DFT results

Ga4AlN2P3 (R3m) / PET-OMAD-S (machine-learned potential) / lowest q = 0 optical phonon frequency ν_opt (minus sign if imaginary) 57.25 cm^-1
Co2Pt4Ni3 (C2/m), (100) surface, 12.2 Å film / HISS / electron work function 4.73 eV
Sr2Ag3In6 (P-62m), (10-10) surface, 7.3 Å film / DFT-PBEsol (remark: doubtful) / mean density of states in a window of roughly ±0.2 eV centred on EF 0.449 states/eV per atom
SrNiAl2 (R3m, rhombohedral) / DFT (r2SCAN) / mean density of states in a window of roughly ±0.4 eV centred on EF 0.545 states/eV per atom